pair of neutral Mg and La atoms in vacuum, lowest electronic state found, head-on collision, by centre-of-mass energy / scalar-relativistic r2SCAN (remark: not checked against measurements; r2SCAN's free La atom has a configuration that isn't the lowest in CCSD(T)) / minimum internuclear distance at a collision energy of 1 eV 2.359 angstrom / minimum internuclear distance at a collision energy of 3 eV 2.105 angstrom / minimum internuclear distance at a collision energy of 10 eV 1.744 angstrom / minimum internuclear distance at a collision energy of 30 eV 1.423 angstrom / minimum internuclear distance at a collision energy of 100 eV 1.053 angstrom
a free-standing (201) film of 5 cation layers cut from antipolar orthorhombic (Pbca) Hf0.5Zr0.5O2, indexed on a 10.0 × 5.2 × 5.1 Å cell, Hf and Zr in alternate planes, bare / r2SCAN on r2SCAN+rVV10 geometries (remark: not checked against measurements) / energy of the uncleaved crystal above the bulk monoclinic phase (space group P21/c) 40.9 meV per cation
OZn, substitutional platinum on the zinc site (PtZn), charge +2, spin 1, about C3v symmetry, nucleus: Zn with 4 O at 1.92 to 2.07 Å, 3.04 Å from the atom with the most spin, mean of 3 alike / DD-PBE0 on HSE06 geometries (remark: the ground state is unsure; the isotropic part lacks core polarization) / isotropic part of the zinc-67 hyperfine coupling -2.43 MHz / ⁶⁷Zn anisotropic hyperfine constant b (A∥ = a + 2b) 0.07 MHz
pristine m-HfO2(001), ordered monolayer of the alcohol C8H18O (R-OH → RO* + H*, R = octyl, H* on a surface anion), 3.79 molecules per nm², 1 per cell / optB88-vdW on rev-vdW-DF2 geometries (remark: this kind of calculation missed its lab check; such changes were mostly too negative) / vacuum level shift ΔE_vac on coating, excluding band bending -1.42 eV
gas-phase reaction RuO4 + SiH3OH → RuO3(OSiH3)(OH), second reactant: a molecular model of a lone silanol, in its smallest model; surface modeled: silica / transition-state theory with Eckart tunneling on ωB97M-V//ωB97X-D3(BJ) (remark: not checked against measurements) / log10 per-collision reaction probability (HPL, 100 °C) -21.3 / log10 per-collision reaction probability (HPL, 200 °C) -17.8 / log10 per-collision reaction probability (HPL, 300 °C) -15.5 / log10 per-collision reaction probability (HPL, 400 °C) -13.9
gas-phase reaction NiCl → Ni + Cl / a collision-limit estimate on ωB97M-V//PBE0-D3(BJ) (remark: not checked against measurements; unsure, as CCSD(T) disagrees; a ground state's spin is unsure) / upper limit of log10 k∞ (k∞ in s⁻¹) at 200 °C -26.1 / upper limit of log10 k∞ (k∞ in s⁻¹) at 300 °C -19.0 / upper limit of log10 k∞ (k∞ in s⁻¹) at 400 °C -13.9
OH-covered a-Ta2O5 with 4.7 OH nm⁻², reaction O-H* + AlMe3 → O-AlMe2* + CH4 (first ligand exchange), 1.27 nm² cell / rev-vdW-DF2//r2SCAN+rVV10 (remark: not checked against measurements; one patch of a glass that a learned potential made) / energy of adsorption before reaction, with negative values for bound states -1.47 eV / ΔE_rxn from the separated reactants to the separated products -2.72 eV / E_rxn at the most stable site found (separated products vs. separated reactants) -3.07 eV / E_rxn with the gaseous product still adsorbed, relative to the separated reactants -2.88 eV / desorption energy E_des (gaseous product) 0.15 eV
N on O's site in amorphous In-Ga-Zn oxide (In:Ga:Zn = 2:2:1), at an O site originally bonded to Ga at 1.86 Å, Ga at 1.92 Å, In at 2.17 Å, Fermi level at the conduction band minimum, against ½N2 and ½O2 / HISS (remark: a learned potential made the glass; not checked against measurements, and a related check on crystals missed; one site in one model) / energy of formation for charge state +1 6.47 eV / energy of formation for charge state -1 3.39 eV
pristine (100) surface of TiN, reaction Mo(NtBu)2(NMe2)2 → Mo(NtBu)2(NMe2)* + NMe2* (Mo(NtBu)2(NMe2)2 = bis(tert-butylimido)bis(dimethylamido)molybdenum) at a full inhibitor layer of trimethoxy(propyl)silane (bound by Si(nPr)(OMe)3 → SiC5H13O2* + CH3O*; 1.7 per nm²), 1.78 nm² cell, gas at 10 Pa / transition-state theory on r2SCAN+rVV10 (remark: not checked against measurements; its electronic state is in doubt; with estimated vibrations) / log10 of the forward prefactor in s⁻¹ at 250 °C, with the adsorbed state as the initial state 8.6 / log10 of the surface reaction rate constant relative to the adsorbed state, k in s⁻¹, T = 250 °C -10.7
oxygen vacancy in amorphous indium–gallium oxide (In:Ga atomic ratio 1:2), mean over O sites bonded to 3 In / r²SCAN (remark: a learned potential made the glass; not checked against measurements) / energy referenced to the average over O sites, charge +2 0.18 eV
second transition state in the aqueous cleavage of the Si-Si bond of SiH(SiH3)2-SiH3 (a cluster model of silicon) by HO2⁻ (keeping its O-O bond), 3 further explicit waters, etchant at 1 mol/L, associative path; at this point: Si-Si breaks and H transfer / ωB97M-V/SMD//B3LYP-D4 / WBI(Si–Si_leaving) 0.46 / IAO-derived charge of the silicon center 0.52 e / IAO-derived partial atomic charge on the Si being displaced -0.02 e
gas-phase reaction Ir(CH2CHCH2)(CO)3 → Ir(CO)3 + CH2CHCH2 / a collision-limit estimate on ωB97M-V//PBE0-D3(BJ) with Lindemann falloff (remark: not checked against measurements) / log10 of an upper bound on the rate constant in s⁻¹ at 300 °C, in 100 Pa of N2 -4.8
OH-covered a-SiO2 with 4.1 OH nm⁻², reaction O-Si(OEt)3* + H2O → O-Si(OH)(OEt)2* + EtOH (co-reactant's ligand exchange; following O-H* + Si(OEt)4 → O-Si(OEt)3* + EtOH; the grafted Si is bonded to one O of the surface), 1.45 nm² cell / ωB97M-V//r2SCAN+rVV10 (remark: r2SCAN+rVV10 missed its lab check on barriers; a higher saddle may lie on the way; a lower path may exist; one patch of a glass that a learned potential made) / ΔE‡ (from the adsorbed state) 1.23 eV / ETS relative to separated reactants 0.76 eV / reverse barrier height with respect to the products in their adsorbed state 0.75 eV
Pd2Si in P-62m, no. 189, interstitial hydrogen diffusion, at the highest saddle for diffusion in three dimensions, H next to 2 Pd and 1 Si / r²SCAN / nearest H–Pd separation 1.74 angstrom / nearest H–Si separation 1.77 angstrom / H offset from the nearest ideal Pd position 1.52 angstrom / hydrogen hopping distance 1.71 angstrom
Si(111):H with one H per top Si, etch step (*Si)3SiF + HF(g) + HF(g) → (*Si)2SiF2 + *SiH + HF(g) (HF breaking the Si-Si back bond, with a second HF as the proton's relay), 1.15 nm² cell / transition-state theory on ωB97M-V//r2SCAN+rVV10 with a CCSD(T) cluster correction (remark: r2SCAN+rVV10 missed its lab check on barriers) / log10 of the surface reaction rate constant in s⁻¹ at 25 °C, from the adsorbed state -23.5 / log10 of the surface reaction rate constant in s⁻¹ at 250 °C, from the adsorbed state -8.0 / log10 of the surface reaction rate constant in s⁻¹ at 600 °C, from the adsorbed state 0.2
Si2N2O in Cmc21, C on N's site next to a vacancy of N, charge +3, spin 1/2, about C1 symmetry, nucleus: Si with 1 O at 1.62 Å, 2 N at 1.70 to 1.73 Å and 1 C at 1.85 Å, 1.85 Å from the atom with the most spin / DD-PBE0 on HSE06 geometries / net unpaired spin inside the atomic Voronoi polyhedron 0.010 electrons
a 2-atom Cu cluster on bare β-Si3N4(0001), lowest form found, unreacted with the surface / r2SCAN+rVV10 (remark: this method missed its lab check; the surface is metastable, as it has a lower form) / energy gain per atom on clustering of isolated adatoms (positive if clustering is favorable) 0.04 eV / dissociation energy for loss of one atom as an isolated adatom 0.07 eV / energy per metal atom referenced to the bulk phase of the metal 0.42 eV / average binding energy per atom of the supported cluster, free-atom reference (positive = bound) 3.71 eV
gas-phase ligand exchange Mo(N(CH3)2)4 + SiH2Cl2 → Mo(N(CH3)2)3Cl + SiH2ClN(CH3)2 / ωB97X-D3(BJ) / Δ‡S at 298 K and 1 bar (singlet PES, referenced to separated reactants) -192.2 J/(mol K) / ΔE_ZPE (singlet TS minus separated reactants) 8.7 kJ/mol
a-In–Ga–Zn–O with cation ratio In:Ga:Zn = 1:3:6, Zn atom (bonded to 4 O at 1.88 to 2.03 Å), defect-free, quenched sample 3 / LAK on r2SCAN geometries (remark: such values missed their lab check; a learned potential made the glass) / C_Q (e²qQ/h) of ⁶⁷Zn 24.7 MHz
amorphous In-Zn-O with In:Zn = 1:5, Zn atom (bonded to 4 O; 2.34 Å from the defect) at interstitial H (charge +1; as a hydroxyl; nearest metals Zn at 2.3 Å, Zn at 2.4 Å, Zn at 2.4 Å, Zn at 2.5 Å and Zn at 2.9 Å) / LAK on r2SCAN geometries (remark: such values missed their lab check; a learned potential made the glass; includes a lasting rearrangement of the glass) / C_Q (e²qQ/h) of ⁶⁷Zn 21.6 MHz
α-AlF3(01-12) at its fivefold-coordinated site, reaction Al(Me2amd)* + F* + H(Me2amd)(g) → Al(Me2amd)2* + HF(g) (Me2amd = N,N'-dimethylacetamidinate) at a top Al atom (originally bonded to 5 F), 1.92 nm² cell / r2SCAN+rVV10 (remark: not checked against measurements; a state may be metastable) / energy of reaction for ligand uptake 1.98 eV
NbRh3 in P63/mmc, no. 194 / TASK (remark: not checked against measurements) / Sharvin conductance per unit area through the (0001) plane 0.832 ×10¹⁵ S/m² / Sharvin conductance per unit area through the (10-10) plane 0.766 ×10¹⁵ S/m² / Sharvin conductance per unit area through the (11-20) plane 0.763 ×10¹⁵ S/m² / Sharvin conductance per unit area through the (10-11) plane 0.888 ×10¹⁵ S/m² / mean ballistic G/A, averaged over all planes 0.841 ×10¹⁵ S/m²
CuAu-I ordered In0.5Ga0.5As in P-4m2, no. 115, interstitial hydrogen (H_i), In and Ga in alternate (001) planes (the real alloy is mostly random), charge +1, Cs symmetry, local vibrational mode: the highest of 3, mainly a stretch of As-H / RPBE at r2SCAN's lattice (remark: rough, as the stretch pulls hard on its neighbours) / ω_harm (64-site cell, 1 k-point) 1970 1/cm
tetragonal P42/nmc ZrO2 co-doped with La on 3.12% of cation sites and F on 1.56% of anion sites, stress-free, one quasi-random Zr31LaO63F cell / HSE (remark: not checked against measurements) / average ion-clamped dielectric constant ε∞ 4.69